We ran RPBE//rev-vdW-DF2 on the reaction CCHCHCCCH2CH2CO* → CCH2CH2CO* + CCHCHC* on Ru(0001) and found that its reaction barrier measured from the adsorbed reactant is 0.56 eV.
When the etch step NF3(g) → F (on 3 Ag) + NF2 (near the surface, with no covalent bond to it) (NF3 breaking its N-F bond) on uncovered Ag(111) surface (1.15 nm² cell) is calculated with transition-state theory on r²SCAN+rVV10 (remark: not checked against measurements; a structure isn't fully relaxed; the path was followed in a higher electronic state), the log10 of the gas-surface reaction rate per open site in s⁻¹ at 1 Torr and 25 °C, gas phase as the initial state is 3.1, the log10 of the gas-surface reaction rate per open site in s⁻¹ at 1 Torr and 250 °C, gas phase as the initial state is 3.3, the log10 of the gas-surface reaction rate per open site in s⁻¹ at 1 Torr and 600 °C, gas phase as the initial state is 3.6, the lg(k/s⁻¹) at 25 °C, reactant already adsorbed is 10.0 and the lg(k/s⁻¹) at 250 °C, reactant already adsorbed is 11.3.
When wurtzite GaN with Lu on 8.33% of the cation sites ((0001) film at -1% biaxial strain, one quasi-random Ga44Lu4N48 cell, single domain) is calculated with r²SCAN (remark: not checked against measurements), the piezoelectric modulus e33 is 0.79 C/m2, the piezoelectric modulus e31 is -0.52 C/m2, the piezoelectric modulus e15 is -0.33 C/m2 and the e31,f is -0.77 C/m2.
We ran HISS on O vacancy with added H near the amorphous Al2O3/amorphous InGaZn4O7 interface (0.7 Å into the amorphous Al2O3 from interface 1) (remark: one site in one model; one charge is only metastable; the passivant doesn't stay bonded at the defect; includes a wider rearrangement of the stack; its depth differs with its charge; the same calculation in HSE06 missed its lab check) and found that its thermodynamic charge-state transition energy (+3/+2) measured from the valence band top of amorphous InGaZn4O7 is 5.31 eV and its thermodynamic charge-state transition energy (+3/+1) measured from the valence band top of amorphous InGaZn4O7 is 3.44 eV.
When Si substitutional at the Te site of freestanding single-layer 2H-MoTe2 is calculated with HSE06 (remark: such values missed their lab check), the acceptor ionization energy (0/1-) is 1.35 eV, the charge-state transition level (0/1-) under the CBM is 0.22 eV and the ε(0/-1) − E_vac is -3.87 eV.
When an In atom (bonded to 5 O at 2.01 to 2.32 Å) in a-InGaZnO (In:Ga:Zn = 2:1:3) (defect-free, quenched sample 2) is calculated with r²SCAN (remark: such values missed their lab check, which had only other elements; a learned potential made the glass), the ¹¹⁵In nuclear quadrupole coupling constant (C_Q) is 258 MHz and the asymmetry parameter η of the electric field gradient tensor is 0.75.
When nitrogen in an interstitial position (N_i) in cubic diamond (carbon) (in the lowest form on its migration path) is calculated with PBEsol (remark: the same calculation in r2SCAN missed its lab check), the lowest principal value of the force dipole tensor at defect charge q = 0 (positive when it dilates the crystal) is 11.6 eV, the intermediate principal elastic dipole component, charge 0 (sign convention: positive = expansive) is 13.4 eV and the P_1 in the 0 charge state (elastic dipole principal values ordered P_1 ≥ P_2 ≥ P_3, positive for dilatation of the crystal) is 57.2 eV.
When the reaction CH3NH2* → CH2NH2* + H* on Ni-terminated δ-Ni2Si(100) (axes b < a < c) is calculated with harmonic transition-state theory on rev-vdW-DF2 (remark: this method missed its lab check on barriers), the log10 of the rate constant of the forward reaction in s⁻¹ at 200 °C is 2.5, the log10 of the rate constant of the forward reaction in s⁻¹ at 300 °C is 4.1, the log10 of the rate constant of the forward reaction in s⁻¹ at 400 °C is 5.3, the base-10 logarithm of the per-site reverse rate constant in s⁻¹ at 300 °C and unit coverages is 8.8 and the log10 of the reaction probability per gas-surface collision at 300 °C is -0.6.
We ran transition-state theory on rev-vdW-DF2//r²SCAN+rVV10 on MoO2Cl2 adsorbed on a full inhibitor layer of butanal (bound by butanal → C4H7O* + H*; 3.8 per nm²), less one molecule per cell, on bare TiSi2(001) in the C54 phase (1.57 nm² cell) (remark: not checked against measurements; the slab has a lower form; with estimated vibrations) and found that its Arrhenius activation energy for molecular desorption (400 °C) is 2.90 eV, its decadic logarithm of the molecular desorption rate constant in s⁻¹ at 250 °C is -10.1, its decadic logarithm of the molecular desorption rate constant in s⁻¹ at 400 °C is -3.8 and its decadic logarithm of the molecular desorption rate constant in s⁻¹ at 550 °C is 0.1.
When the intermediate in the aqueous cleavage of the Si-H bond of Si(SiH3)(CH3)(OH)-H (a cluster model of silicon with carbon) by OH⁻ (3 further explicit waters, etchant at 1 mol/L, associative path; at this point: adduct) is calculated with ωB97M-V/SMD//B3LYP-D4, the Si–H(leaving group) Wiberg bond index is 0.87, the partial charge on the central Si from IAO population analysis is 1.07 e and the leaving H atom charge (IAO) is -0.21 e.
When a C atom (bonded to 3 H and N; C-N 1.49 Å) of intact adsorbed SiMe3(NMe2) on pristine monoclinic HfO2(-111) (coverage 0.76 per nm²) is calculated with HSE06 ΔSCF on r²SCAN+rVV10 geometries (remark: not checked against measurements), the E_B(C 1s) − E_B(C 1s of C bonded to 3 H and one N in SiMe3(NMe2) gas) is -0.38 eV.
We ran r²SCAN on Hf3As2 (space group Pnma) (axes b < c < a) and found that its unit-cell parameter a is 10.499 Å, its length of lattice vector b is 3.669 Å and its lattice parameter c is 10.052 Å.
When an O atom (bonded to H and C) of intact adsorbed HCOOH on pristine CoSi2(111) terminated by a complete Si–Co–Si triple layer (coverage 0.91 per nm²) is calculated with PBEsol ΔSCF on r²SCAN+rVV10 geometries (remark: its lab check passed, but had no case like this; at best metastable, as a reacted form is lower), the O 1s binding energy (referenced to the Fermi level, calibrated to one measured line) is 533.33 eV.
When a sulfur atom occupying a nitrogen lattice site (SN) in beta-silicon nitride (on the N site with 3 Si neighbours at a mean 1.74 Å, net spin 1 μB at charge -2 and 0 μB at charge -3, in a metastable form at charge -3) is calculated with HSE06 (remark: it has rearranged away from the named sites; one charge is never the lowest (negative U)), the generalised configuration coordinate offset ΔQ between the -2 and -3 charge states is 2.60 amu^½ Å and the maximum atomic displacement between charge states -2 and -3 is 0.26 Å.
We ran r²SCAN on an O atom (bonded to 2 In and 1 Zn; 3.38 Å from the defect) at an O vacancy (charge 0; the missing O was bonded to 1 In, 1 Ga and 1 Zn; nearest metals In at 1.8 Å, Zn at 1.9 Å, Ga at 2.3 Å, In at 2.9 Å and In at 3.5 Å) in amorphous InGaZnO4 (remark: not checked against measurements; a learned potential made the glass; with the core hole its sign may differ) and found that its O 1s binding energy shift in the initial-state approximation, relative to the O mean in the pristine film is -0.46 eV and its change in the atom's initial-state O 1s binding energy on introducing the defect is 0.06 eV.
We ran ωB97X-D3(BJ) on gaseous Nb(vinyl)F4 (name: tetrafluoro(vinyl)niobium) and found that its Nb Hirshfeld charge is 1.06 e, its vinyl group Hirshfeld charge is -0.10 e, its lowest F Hirshfeld atomic charge is -0.25 e and its highest net charge on an individual fluorine atom from Hirshfeld population analysis is -0.23 e.
When Ti substitutional at the Mo site of freestanding single-layer 2H-MoSe2 is calculated with rev-vdW-DF2 (remark: not checked against measurements), the zero-charge defect formation energy, elemental metal reservoirs hcp Ti and bcc Mo is -0.23 eV.
We ran PBEsol on wurtzite AlN with B on 8.33% of the cation sites, with the dopants confined to every second basal plane (stress-free, Al44B4N48 cell) and found that its longitudinal bulk acoustic wave velocity along the c axis, open circuit is 11.00 km s⁻¹.
When one K atom on free-standing pristine monolayer GaSe is calculated with RPBE on r²SCAN+rVV10 geometries (remark: the same calculation in r2SCAN+rVV10 missed its lab check), the adsorption energy at the most stable site, relative to the isolated atom (positive = bound) is 0.80 eV and the E_TS − E_free atom for penetration through the sheet is 2.47 eV.
When gaseous IrFCl3 (name: trichlorofluoroiridium) is calculated with binary-encounter-Bethe (BEB) theory on Hartree-Fock orbitals with an ωB97M-V threshold (remark: not checked against measurements; its ionization threshold is unsure; Hartree-Fock's electronic state may differ from DFT's), the electron-impact TICS at 100 eV is 13.2 Å², the electron-impact TICS at 200 eV is 10.8 Å², the electron-impact TICS at 500 eV is 6.54 Å² and the electron-impact TICS at 1000 eV is 4.01 Å².
We ran ωB97X-D3(BJ) on gaseous LaO(OH)⁻ (doublet, anion of: hydroxooxolanthanum) and found that its La Hirshfeld charge is 0.12 e, its Hirshfeld charge of the monatomic O ligand on the La center is -0.70 e, its charge on the hydroxy group from Hirshfeld population analysis is -0.42 e, its Hirshfeld spin density on La is 0.99, its unpaired spin population on the terminal O of the central La from Hirshfeld analysis is 0.00 and its Hirshfeld spin on the coordinated OH group is 0.01.
We ran r²SCAN+rVV10 on SiH3(NEt2) adsorbed on bare Cu(111) (coverage 1.14 per nm², intact) and found that its Bader charge on the adsorbate (net, positive for electron loss) is -0.09 e and its work function shift upon adsorption is -1.23 eV.
When a 180° domain wall of (010) orientation in ZrO2 in its polar orthorhombic Pca2_1 structure (with the tetragonal pattern kept and the polar layers shifted by half a cell, strained across the polar axis by -3% along a and 0% along b) is calculated with r²SCAN+rVV10 (remark: not checked against measurements), the theoretical energy band gap (of a single domain, on the supercell's k-mesh) is 4.43 eV, the theoretical energy band gap (with the walls, on the supercell's k-mesh) is 4.34 eV, the valence-band offset relative to a single domain is 0.05 eV and the CBM shift with respect to the single domain is -0.04 eV.
When W(CO)6 adsorbed on Mo(110), with half a layer of O in threefold hollows (2×1) (coverage 0.89 per nm², intact) is calculated with r²SCAN+rVV10 (remark: at best metastable, as a reacted form is lower in r2SCAN+rVV10), the Bader charge on the adsorbate (net, positive for electron loss) is -1.07 e and the work function shift upon adsorption is 0.00 eV.